At the r2SCAN+U level, BaO4Pu2 [Fd-3m] shows an energy above hull of 0.0 meV/atom and a density of 8.44 g/cm³.